Simulation summary

TiGeO₄ (F-43m, No. 216) was studied in r2SCAN meta-GGA, where its modulus of rigidity (G) equals 23 GPa and its Young's modulus E equals 64 GPa. Within r2SCAN meta-GGA, Ba₂NiSn₆ (P-3m1, No. 164) is found to have a modulus of rigidity (G) of 18 GPa and a Young's modulus E of 46 GPa.